- the gas-phase protolysis Zn(CH3)2 + HCl → Zn(CH3)Cl + CH4: ωB97M-V//ωB97X-D3(BJ) ΔH_rxn at 298 K -157.0 kJ mol⁻¹, free enthalpy of reaction ΔrG at 100 °C and 1 bar -152.1 kJ mol⁻¹, free enthalpy of reaction ΔrG at 200 °C and 1 bar -150.8 kJ mol⁻¹, free enthalpy of reaction ΔrG at 300 °C and 1 bar -149.3 kJ mol⁻¹, free enthalpy of reaction ΔrG at 400 °C and 1 bar -147.7 kJ mol⁻¹
- reaction Co(CO)3(NO)(g) + Si2H6(g) → CoSi2(s) + 3 CO(g) + 3 H2(g) + NO(g): r²SCAN+rVV10//rev-vdW-DF2 (remark: this method missed its lab check, putting depositions too far uphill) ZPE-uncorrected reaction energy (electronic energies only) 1.87 eV, Gibbs free energy change at 200 °C for gaseous reactants and products each at 1 bar -1.30 eV, Gibbs free energy change at 300 °C for gaseous reactants and products each at 1 bar -1.90 eV, Gibbs free energy change at 400 °C for gaseous reactants and products each at 1 bar -2.49 eV
- transition state for gas-phase oxidative addition of CH3CH2I to Ni(CO)3 to give Ni(C2H5)I(CO)3, singlet path: ωB97X-D3(BJ) magnitude of the imaginary wavenumber 385 1/cm, Hirshfeld partial charge summed over the first reactant's atoms -0.04 e
- bare, unpassivated (10-10) AlN, Cl atom (bonded to Al of the surface) of reacted HCl (split into Cl (on Al) and H (on N)), coverage 1.08 per nm²: r²SCAN ΔSCF on r²SCAN+rVV10 geometries (remark: its lab check passed, but had no case like this; other products may be lower) Cl 2p3/2 core ionization energy (relative to the vacuum level of the surface with no adsorbate, calibrated using one experimental peak) 203.37 eV
- the gas-phase ion-pair formation e⁻ + AsMe2Ph → AsMePh⁺ + CH3⁻ + e⁻: r²SCAN-D4//ωB97X-D3(BJ) (remark: not checked against measurements) reaction threshold energy from thermochemistry at 0 K 9.76 eV
- pristine (100) surface of TiN, reaction InCp → In* + C5H5* (InCp = (cyclopentadienyl)indium), 1.16 nm² cell: rev-vdW-DF2//r²SCAN+rVV10 (remark: r2SCAN+rVV10 missed its lab check on barriers; a lower path may exist) ETS relative to the separated reactants -0.22 eV
- 2×1 reconstruction of the Si0.5Ge0.5 (100) surface terminated with one chlorine per dimerized atom, reaction Ge2H6 → GeH2(GeH3)* + H*, 1.22 nm² cell: r²SCAN+rVV10 (remark: this method missed its lab check on barriers; one random arrangement of the alloy) ETS relative to the separated reactants 1.42 eV
- cyclo-CCHCHCHCHCH adsorbed on Mo(110): optB88-vdW//rev-vdW-DF2 (remark: the same calculation in rev-vdW-DF2 missed its lab check) ΔE_form (ref. CH4(g) and H2(g)) 4.83 eV
- α-Al2O3 (0001) (hydroxylated, bridging OH: 15.3 nm⁻²), I atom (bonded to Hf; accepting 2 H bonds from O; one of 4 alike) of intact adsorbed HfI4, coverage 0.73 per nm²: PBEsol ΔSCF on r²SCAN+rVV10 geometries (remark: its lab check passed, but had no case like this) I 3d5/2 core ionization energy (relative to the vacuum level of the surface with no adsorbate, calibrated using one experimental peak) 622.97 eV
- reaction CpH* → (Cp)* + H* on Si-terminated hexagonal MoSi2(10-11): RPBE//rev-vdW-DF2 barrier height from the adsorbed reactant to the transition state 1.07 eV, ETS − E(gas-phase reactant) 0.66 eV
- gas-phase abstraction TaH3Cp2 + H → TaH2Cp2 + H2: ωB97X-D3(BJ) q_Hirshfeld(Ta) in product 1 0.26 e, new H-H bond length (product 2) 0.76 Å, second-product Mayer bond order for the new H-H bond 1.00
- amorphous In-Ga-Zn oxide (In:Ga:Zn = 2:1:2), O atom (bonded to 2 Ga and 2 Zn; 2.86 Å from the defect) at an O vacancy holding two H (charge 0; as two H on metals; the missing O was bonded to 3 In and 1 Ga; nearest metals Ga at 1.9 Å, In at 2.3 Å, In at 2.6 Å, In at 2.6 Å and Ga at 3.3 Å): HSE06 on r²SCAN geometries (remark: such values missed their lab check; a learned potential made the glass) ¹⁷O quadrupole coupling C_Q (eQV_zz/h) 2.46 MHz
- Si(100)-2×1 fully covered by Br-Si-Si-Br dimers, one impact of a neutral 50 eV Ar atom, incident along the normal, aimed at a point 0.1 Å from the highest atom, which is Br, on a line that passes 0.10 Å from Br 2.1 Å above the top and 0.70 Å from Si at the top, slab at 0 K: RPBE on r²SCAN geometries (remark: not checked against measurements; one trajectory, not a mean) ΔE from the pre-impact slab and free projectile to the relaxed slab and everything that left it, at rest 6.33 eV
- Ti2SnC MAX phase, r2SCAN structure: LAK + Boltzmann transport with a constant relaxation time (remark: the same calculation in r2SCAN missed its lab check on Hall coefficients for a constant mean free path; so anisotropic that a polycrystal's value can lie far from the mean) ordinary Hall coefficient R0 at 295 K in a weak field parallel to a (negative for electron-like carriers) -3.79 ×10⁻¹⁰ m³/C, low-field ordinary Hall coefficient RH at 295 K for B ∥ c -1.15 ×10⁻¹⁰ m³/C, 295 K ordinary Hall coeff. (low field, avg. over directions, − for electrons, + for holes) -2.91 ×10⁻¹⁰ m³/C
- amorphous InGaZnO4, 12 non-hydroxyl O atoms (those within 4 Å of the defect) at interstitial H (charge +1; as a hydroxyl; nearest metals Ga at 2.4 Å, In at 2.5 Å, In at 2.7 Å, In at 2.9 Å and In at 3.0 Å): r²SCAN (remark: not checked against measurements; a learned potential made the glass; without the cell's charged background, about 0.2 eV higher per unit of positive charge) mean O 1s ΔBE (initial state, same atoms, defective minus defect-free) 0.15 eV
- C-alloyed SrTiO3 perovskite with 1 C on the Ti sublattice per 8 formula units, stress-free, space group P1, pseudocubic axes a ≤ b ≤ c, single domain at 0 K and fixed strain: GGA-PBEsol (remark: the same calculation in r2SCAN+rVV10 missed its lab check; the cell is polar, so this may be a frozen ferroelectric's response; omits the quantum motion that keeps real SrTiO3 non-polar) average total (electronic + ionic) dielectric constant 111, static dielectric tensor component εaa 147, static dielectric constant along b 88.1, static dielectric constant along c 96.5
- gas-phase reaction CoCl2(thf) → CoCl2 + THF, thf: tetrahydrofuran: PBE0-D3(BJ) Co-O bond distance to the departing ligand in the reactant complex 2.006 Å, total Wiberg-Mayer bond order to the leaving ligand 0.24, compliance-based force constant of the bond that breaks 107 N/m, net Bader charge on the leaving group in the reactant 0.09 e, unrelaxed electronic dissociation energy 119 kJ mol⁻¹
- OH-terminated amorphous SiO2 (4.1 OH nm⁻²), reaction O-H* + HfCp(NMe2)3 → O-Hf(C5H5)(NMe2)2* + HNMe2 (HfCp(NMe2)3 = (cyclopentadienyl)tris(dimethylamido)hafnium), 1.45 nm² cell: rev-vdW-DF2//r²SCAN+rVV10 (remark: not checked against measurements; one patch of a glass that a learned potential made; the slab has a lower form) reaction energy before product desorption, relative to the separated reactants -1.79 eV, overall reaction energy, separated reactants to separated products -1.66 eV, desorption energy E_des of the gas-phase product 0.13 eV
- aqueous [Bi(OH)(H2O)5]²⁺, pentagonal pyramidal, singlet: ωB97M-V/SMD//B3LYP-D4 with 12 explicit outer waters average total IAO charge on the outer-sphere water molecules 0.49 e
- a-InGaO (In:Ga = 1:1), 12 O atoms (those within 4 Å of the defect) at an O vacancy (charge +2; the missing O was bonded to 2 In and 1 Ga; nearest metals In at 2.1 Å, Ga at 2.5 Å, In at 2.6 Å, In at 3.2 Å and In at 3.3 Å): r²SCAN (remark: not checked against measurements; a learned potential made the glass; includes a lasting rearrangement of the glass; without the cell's charged background, about 0.2 eV higher per unit of positive charge) mean O 1s ΔBE (initial state, same atoms, defective minus defect-free) 0.20 eV
- reaction Mo(N(CH3)2)4(NH)* → Mo(N(CH3)2)4* + NH* on Mo/N-terminated β-Mo2N(001): rev-vdW-DF2 (remark: this method puts whole depositions too far uphill) energy of reaction with all species adsorbed separately 0.33 eV
- monoclinic NbTe2 [C2/m, no. 12], r2SCAN structure, axes b < c < a: r²SCAN + spin-orbit coupling + Boltzmann transport with a constant mean free path (remark: not checked against measurements; without dispersion, so weakly bound layers or chains may lie too far apart) relative resistivity change in a transverse magnetic field (orbital effect, averaged over three axes, B times mean free path of 100 T nm) 2.8 %, relative resistivity change in a transverse magnetic field (orbital effect, averaged over three axes, B times mean free path of 1000 T nm) 60 %, orbital Δρ∥/ρ0 averaged over three axes at Bℓ = 100 T·nm 1.8 %, orbital Δρ∥/ρ0 averaged over three axes at Bℓ = 1000 T·nm 30 %
- Hf [P63/mmc], dissolved Al: r²SCAN (remark: this method missed its lab check on differences between solutes) Q_vac (equilibrium, from the most stable site) 3.61 eV
- gas-phase reaction TeHI → Te + HI: r²SCAN-D4//PBE0-D3(BJ) (remark: not checked against measurements; the products need a change of spin) ΔH‡ (298 K), one step 152.8 kJ mol⁻¹